| crystal | space group | case | functional | remark | result |
|---|---|---|---|---|---|
| the intermediate in the aqueous cleavage of the Si-C bond of SiF3-CH(SiH3)2 (a cluster model of SiC or SiCO) by HF | - | 3 further explicit waters, etchant at 1 mol/L, associative path; at this point: adduct | B3LYP-D4/C-PCM | - | Si–C distance to the leaving group 1.864 Å |
| gas-phase reaction Hf(nBu)(NMe2)3 → Hf(NMe2)3 + nBu | - | - | a collision-limit estimate on ωB97M-V//PBE0-D3(BJ) | not checked against measurements | upper bound on log10(k∞/s⁻¹) at 200 °C -15.4; upper bound on log10(k∞/s⁻¹) at 300 °C -9.1; upper bound on log10(k∞/s⁻¹) at 400 °C -4.7 |
| vitreous Si4O5N2 | - | one Cl2 molecule, diffusion bottleneck of a single cell, ring with 6 Si, 3 N and 3 O, center 1.85 Å from the nearest atom of the guest-free host, shortest contact d(Cl–Si) = 2.66 Å | r2SCAN on r2SCAN+rVV10 geometries | not checked against measurements; a learned potential made the glass; for the intact gas, which may also react with the glass | permeation activation energy EP (maximum along the most favorable pathway through the glass, measured from the free gas) 3.20 eV; activation energy for diffusion, from the most stable site to the top of the easiest path through the glass 3.21 eV |
| α-quartz SiO2 | - | Fe_i, charge +1, spin 3/2, about C2 symmetry, nucleus: O with 2 Si at 1.64 to 1.65 Å and 1 Fe at 2.11 Å, 2.11 Å from the atom with the most spin, mean of 2 alike | PBEsol on HSE06 geometries | - | isotropic part of the ¹⁷O hyperfine tensor -6.81 MHz; axial component of the ¹⁷O hyperfine tensor, (A∥ − A_iso)/2 -1.21 MHz; CQ(¹⁷O) -4.52 MHz; atomic spin population (Voronoi partitioning) 0.032 electrons |
| amorphous oxide with a metal composition of In:Ga:Zn = 2:3:1 | - | Ga atom (bonded to 5 O; 3.81 Å from the defect) at interstitial H (charge -1; as a hydroxyl; nearest metals Ga at 2.3 Å, Ga at 2.4 Å, Ga at 2.5 Å, In at 2.5 Å and In at 2.8 Å) | r2SCAN | such values missed their lab check; a learned potential made the glass; it may ionize in a larger cell; metals trap two of the electrons, and in HSE06 such forms are almost never as stable as charge +1 | ⁷¹Ga quadrupolar coupling constant C_Q 15.3 MHz; electric field gradient asymmetry parameter 0.24 |
| Ge-Ge cleavage by HF2⁻(aq) in SiGe modeled as the Ge(GeH3)(SiH3)(OH)-GeH3 cluster | - | extra explicit H2O: 3, etchant: 1 mol/L, pathway: direct, no adduct | LC-ωPBE-D3(BJ)/SMD//B3LYP-D4 | this method missed its lab check | Gibbs energy change ΔG for forming the prereaction complex from the separated reactants at 25 °C 25.7 kJ mol⁻¹; Gibbs energy of the first intermediate relative to the separated reactants (with the bond broken and a new group on the center, 25 °C) 135.2 kJ/mol; Gibbs free energy change from the free reactants to the second transition state (formation of the Ge–F bond and 3 hydrogen transfers) at 25 °C 163.0 kJ mol⁻¹; ΔG(IM2) relative to isolated reactants (bond cleaved, new group on central atom, T = 25 °C) 148.8 kJ mol⁻¹; free energy at 25 °C of the third activated complex (2 hydrogen transfers) with the separated reactants taken as zero 155.7 kJ mol⁻¹; relative free energy of the product complex (PC) at 25 °C, with the sum of the isolated reactants set to zero 23.4 kJ mol⁻¹ |
| amorphous In-Ga-Zn oxide (In:Ga:Zn = 3:1:1) | - | Ga atom (with a share of the trapped electrons; neighbours O at 1.86, 1.88 and 1.95 Å; nearest metal Zn at 2.34 Å; 2.62 Å from the defect) at interstitial H (charge -1; as a hydroxyl; nearest metals Zn at 2.3 Å, Zn at 2.4 Å, Ga at 2.5 Å, Ga at 2.6 Å and In at 2.6 Å) | HSE06 ΔSCF on r2SCAN geometries | not checked against measurements; a learned potential made the glass; it may ionize in a larger cell; metals trap two of the electrons, and in HSE06 such forms are almost never as stable as charge +1; without the cell's charged background, about 0.2 eV higher per unit of positive charge | Ga 2p BE shift vs. mean Ga BE of the defect-free film -0.75 eV |
| solid Ru(C5H4SiMe3)2 (C5H4SiMe3 has SMILES C[Si](C)(C)c1cc[cH-]c1) | - | hypothetical P21/c molecular crystal with 2 formula units in the primitive cell, packing taken from the Fe analog | rev-vdW-DF2 | - | average length of the Ru–C bonds 2.192 Å; closest intermolecular H···H contact 2.24 Å; shortest intermolecular C···H distance 2.87 Å; closest intermolecular C···C contact 3.59 Å |
| wurtzite AlN co-doped with Sr (25% of cation sites) and Zr (25% of cation sites) | - | zero external stress, random alloy modelled by one Al24Sr12Zr12N48 SQS | r2SCAN | the same calculation in r2SCAN+rVV10 missed its lab check | ion-clamped dielectric constant perpendicular to c 5.59; electronic contribution-only relative permittivity ε∞,33, 3 ∥ c 5.66 |
| an isolated pair of neutral Al and Ga atoms | - | lowest electronic state found, head-on collision, by centre-of-mass energy | scalar-relativistic CCSD(T) | not checked against measurements | r_min(E = 1000 eV) 0.4616 Å; r_min(E = 3000 eV) 0.3071 Å |
| gas-phase reaction [HfI4]2 → 2 HfI4 | - | - | CCSD(T)//PBE0-D3(BJ) | not checked against measurements | Δ_dissH(298 K) 31.9 kJ mol⁻¹ |
| C15 CaPd2 | Fd-3m | r2SCAN structure | r2SCAN with spin–orbit coupling + Boltzmann transport with a constant mean free path | the same calculation in r2SCAN missed its lab check | apparent charge-carrier density from the modulus of the mean Hall constant at 295 K 5.15 ×10²² cm⁻³; μ_Hall/ℓ (T = 295 K, MFP ℓ in nm) 0.753 cm² V⁻¹ s⁻¹ |
| t-Hf0.5Zr0.5O2 (space group P42/nmc) with 6.25% Sc on cation sites, 1.56% compensating V_O and 1.56% uncompensated V_O, each per O site | - | zero external stress, random alloy modelled by one Hf15Zr15Sc2O62 SQS | r2SCAN | not checked against measurements | shortest edge length of the pseudo-cubic unit cell 5.078 Å; middle pseudocubic lattice parameter 5.081 Å; longest pseudocubic lattice constant 5.185 Å |
| layered hexagonal AlN alloyed with Ca and Hf (16.7% and 16.7% of the cation sublattice, respectively), flat layers imposed | - | zero external stress, random alloy modelled by one Al32Ca8Hf8N48 SQS | LDA | not checked against measurements | energy difference from the wurtzite phase, E − E_wurtzite 111.0 meV per formula unit |
| Mo | #229 | randomly located carbon interstitial defects (C_i), concentration of 12.0 per 100 host sites | r2SCAN on PBEsol geometries | - | density of states at the Fermi level 0.64 states/(eV atom) |
| amorphous In-Ga mixed oxide with a molar In-to-Ga ratio of 3:1 | - | O atom (bonded to 4 In; 3.43 Å from the defect) at an O vacancy (charge +2; the missing O was bonded to 3 In and 1 Ga; nearest metals Ga at 1.9 Å, In at 2.3 Å, In at 2.5 Å, In at 2.5 Å and In at 3.4 Å) | r2SCAN | not checked against measurements; a learned potential made the glass; includes a lasting rearrangement of the glass; without the cell's charged background, about 0.2 eV higher per unit of positive charge; with the core hole its sign may differ | initial-state chemical shift of the O 1s binding energy from its mean in the defect-free film 0.02 eV; O 1s BE shift (initial state only, same atom, defective minus pristine) 0.04 eV |
| gaseous P(NH2)3 | - | name: triaminophosphine | binary-encounter-Bethe (BEB) theory on Hartree-Fock orbitals with an ωB97M-V threshold | not checked against measurements | σ_ion (total, electron impact, 70 eV) 10.9 Å²; σ_ion (total, electron impact, 100 eV) 10.7 Å²; σ_ion (total, electron impact, 200 eV) 8.52 Å²; σ_ion (total, electron impact, 500 eV) 5.01 Å²; σ_ion (total, electron impact, 1000 eV) 3.04 Å² |
| the transition state of the gas-phase silylation Cu(iPr-amd) + SiH4 → Cu(SiH3) + HiPr-amd | - | singlet path; HiPr-amd: N,N'-diisopropylacetamidine, iPr-amd: N,N'-diisopropylacetamidinate | ωB97X-D3(BJ) | - | r_Cu–N (breaking bond) 1.89 Å; Mayer bond order of the breaking Cu–N bond 0.70; r_H–Si (breaking bond) 1.74 Å; Mayer bond order of the breaking H–Si bond 0.66; incipient Cu–Si bond distance 2.33 Å; Mayer bond order of the incipient Cu···Si bond 0.56 |
| antiparallel SnS2 bilayer undergoing an interlayer translation from the AbC AcB to the AbC BaC registry | - | under -2% biaxial strain, stacking listed bottom to top, anions in uppercase | optB86b-vdW | not checked against measurements; sensitive to the choice of valence shells | energy per unit area required to separate the layers 20.09 meV/Å^2; barrier height along the sliding path 16.32 meV per unit cell; lateral sliding barrier divided by the in-plane cell area 1.458 meV/Å^2; maximum shear stress along the interlayer sliding path 356 MPa |
| the reaction WO* → W* + O* on Si-terminated tetragonal WSi2(112) | - | - | r2SCAN+rVV10//rev-vdW-DF2 | this method puts whole depositions too far uphill; the surface itself rearranges | reaction energy for separately adsorbed reactants and products 0.82 eV |
| amorphous oxide with a metal composition of In:Ga:Zn = 1:4:1 | - | O atom (bonded to 3 Ga and 1 Zn; 3.10 Å from the defect) at interstitial H (charge -1; as H on metal; nearest metals Zn at 1.6 Å, Ga at 1.8 Å, Ga at 2.7 Å, Ga at 3.4 Å and Ga at 3.4 Å) | r2SCAN | not checked against measurements; a learned potential made the glass; usually not the lowest form at this charge; without the cell's charged background, about 0.2 eV higher per unit of positive charge; with the core hole its sign may differ | initial-state chemical shift of the O 1s binding energy from its mean in the defect-free film 0.09 eV; O 1s BE shift (initial state only, same atom, defective minus pristine) -0.16 eV |
| vacuum-separated Hf0.5Zr0.5O2 (001) slab containing 8 cation planes and constructed from the non-centrosymmetric orthorhombic structure (space group Pca2_1) | - | polar c axis, alternating Hf and Zr planes, relaxed in-plane lattice parameters, as-cut areas used, clean surfaces labeled by the as-cut polarization | r2SCAN+rVV10 | not checked against measurements; the film left that phase as it relaxed, and what it became depends on the search | cation layer 1–2 spacing (numbering from the +P face) 2.433 Å; cation layer 2–3 spacing (numbering from the +P face) 2.850 Å; cation layer 3–4 spacing (numbering from the +P face) 2.416 Å; cation layer 4–5 spacing (numbering from the +P face) 2.840 Å; cation layer 5–6 spacing (numbering from the +P face) 2.415 Å; cation layer 6–7 spacing (numbering from the +P face) 2.850 Å |
| Al2O3 on cation-terminated In0.5Ga0.5As(001) | - | Ga atom (bonded to 3 As at 2.38 to 2.44 Å; 3.2 Å from the defect's centre; 3.9 Å into the In0.5Ga0.5As from the interface) at an As vacancy (charge +1; 1.9 Å into the In0.5Ga0.5As from the interface) in a stack | PBEsol ΔSCF on HSE06 geometries | atoms' shifts narrowly missed their lab check; one small model of the interface; the alloy is an ordered stand-in | Ga 2p core-level shift (CLS) from the mean binding energy inside the In0.5Ga0.5As in the absence of the defect 0.35 eV; initial-state contribution to the Ga 2p core-level shift relative to the mean line position inside defect-free In0.5Ga0.5As 0.38 eV; final-state contribution to the Ga 2p binding-energy shift relative to the mean line inside defect-free In0.5Ga0.5As -0.03 eV |
| dissociation of gas-phase MoO2Cl⁺ into MoO2⁺ and Cl | - | - | ωB97M-V//ωB97X-D3(BJ) | not checked against measurements | energy change on dissociation at 0 K 3.73 eV |